The reaction Hf(dmae)* + F* + Hdmae(g) → Hf(dmae)2* + HF(g) (dmae = 2-dimethylaminoethoxide) at a top Hf atom (originally bonded to already come out onto the surface, 6.3 Å from its site, and has 6 F) on F-terminated m-HfO$_2$($\bar{1}$11) (18.3 F nm⁻²) (rebuilt surface, 1.31 nm² simulation cell) was studied in ωB97M-V//r²SCAN+rVV10 (remark: not checked against measurements; includes a rearrangement of the surface; the last uptake includes an O atom's return to its site; the surface has many rebuilt forms, and lower ones may exist; the surface is metastable, as it has a lower form), where its reaction energy of the ligand's uptake equals -0.98 eV. Within ωB97M-V//r²SCAN+rVV10, the reaction Al(OCH3)* + F* + Si(CH3)3(OCH3)(g) → Al(OCH3)2* + SiF(CH3)3(g) at a top Al atom (originally bonded to 3 F and 3 O) on fluorinated α-Al2O3(0001), with 10.2 F per nm² (in a rebuilt form of the surface, 1.37 nm² cell) (remark: not checked against measurements; the starting site has a lower form; the surface has many rebuilt forms, and lower ones may exist) is found to have a reaction energy of the ligand's uptake of -0.71 eV.